trigonal MoNb5C3B3 (P3m1, No. 156) was studied in DFT-PBE, where its formation energy equals -0.46 eV per atom. Within TPSS, Cs2FeCdGe6N6 (Fm-3m) (remark: doubtful: it includes the strain energy of another functional's geometry) is found to have a formation energy of 0.70 eV per atom. Within DFT-PBEsol, CoNiB (Fmmm) is found to have a formation energy of -0.31 eV per atom. Within DFT-PBE, sylvanite AgAuTe4 is found to have a formation energy of -0.08 eV per atom. rhombohedral Pb2ZnPdO6 (R3, No. 146) was studied in SevenNet-0 (machine-learned potential), where its formation energy equals -0.87 eV per atom. Within DFT-PBE, hexagonal Cr3Ta7B8 (P6/mmm, No. 191) is found to have a formation energy of -0.72 eV per atom. tetragonal ordered W0.5Mo0.5Ge0.25Si1.75 (P4mm, No. 99) was studied in rev-vdW-DF2, where its formation energy equals -0.26 eV per atom. HgMg2S3 (P63mc) was studied in MACE-MPA-0 (machine-learned potential), where its formation energy equals -0.98 eV per atom. NaAgH2O2 (P21212) was studied in DFT-PBEsol, where its formation energy equals -0.95 eV per atom. Within SevenNet-l3i5 (machine-learned potential), tetragonal Ni3Pt2RuSi6 (P4mm, No. 99) (remark: doubtful: it relaxed to a cell whose proportions differ from the given one's by over 8%) is found to have a formation energy of -0.46 eV per atom. monoclinic PtSnS2Te2 (Cm, No. 8) was studied in DFT-PBEsol, where its formation energy equals -0.29 eV per atom. orthorhombic NbTiO4 (Cmmm, No. 65) was studied in DFT-PBE (remark: doubtful: it includes the strain energy of another functional's geometry), where its formation energy equals -2.76 eV per atom. orthorhombic ordered RbTa0.5Nb0.5O3 (Pmm2, No. 25) was studied in DFT (LDA) (remark: doubtful: it includes the strain energy of another functional's geometry), where its formation energy equals -2.96 eV per atom. rhombohedral Al2GaLuO6 (R3, No. 146) was studied in SevenNet-l3i5 (machine-learned potential), where its formation energy equals -2.83 eV per atom. tetragonal Pb2LuSbO6 (P4/mmm, No. 123) was studied in revTPSS (remark: doubtful: it includes the strain energy of another functional's geometry), where its formation energy equals -1.82 eV per atom. Within SCAN, monoclinic Ti2ScLuO7 (C2/c, No. 15) (remark: doubtful: it includes the strain energy of another functional's geometry) is found to have a formation energy of -3.64 eV per atom. AgSn2 (I4/mmm) was studied in RPBE, where its formation energy equals 0.08 eV per atom. trigonal BeCdSeTe (P3m1, No. 156) was studied in DFT-PBEsol, where its formation energy equals -0.32 eV per atom. AuCuSnBi (P3m1) was studied in DFT-PBE, where its formation energy equals -0.05 eV per atom. rhombohedral InSc4Y2N7 (R3m, No. 160) was studied in PET-MAD-S 1.6 (machine-learned potential), where its formation energy equals -1.80 eV per atom. Within PBE+D3(BJ), hexagonal MoSeTe (P-6m2, No. 187) is found to have a formation energy of -0.46 eV per atom. Within DFT-PBEsol, 57R-SiC (R3m, No. 160) is found to have a formation energy of -0.27 eV per atom. Experiment gives SiC (3C, F-43m) a formation enthalpy of -64 kJ/mol, or -0.332 eV/atom. RuAl2B6 (R-3m) (R-3m order with 58% unlike pairs) was studied in DFT-r2SCAN, where its formation energy equals 0.00 eV per atom. rhombohedral ordered HgSe0.5Te0.5 (R-3m, No. 166) was studied in SevenNet-0 (machine-learned potential), where its formation energy equals -0.06 eV per atom. rhombohedral ordered Ge0.1Si0.9 (R3m, No. 160) was studied in AM05 (remark: doubtful: it includes the strain energy of another functional's geometry), where its formation energy equals 0.01 eV per atom. InAl2B3N6 (Amm2) was studied in PET-OMAD-S+D3(BJ) (machine-learned potential), where its formation energy equals -0.51 eV per atom. Within DFT-PBEsol, monoclinic SnHfW2Se8 (C2/m, No. 12) is found to have a formation energy of -0.53 eV per atom. Within DFT-PBE, monoclinic ordered RbSr0.5Ba0.5Br3 (P2_1/c, No. 14) is found to have a formation energy of -2.11 eV per atom. Within DFT-PBE, monoclinic ordered TiSi0.25Ge0.75 (Cm, No. 8) is found to have a formation energy of -0.44 eV per atom. Within PET-OMAD-S (machine-learned potential), rhombohedral ordered InP0.2Sb0.8 (R3m, No. 160) is found to have a formation energy of -0.07 eV per atom. Within DFT-PBE, monoclinic VTa3O10 (Pm, No. 6) is found to have a formation energy of -2.66 eV per atom. Within PET-MAD-S 1.6+D3(BJ) (machine-learned potential), cubic Cs2GeF6 (Fm-3m, No. 225) is found to have a formation energy of -3.06 eV per atom.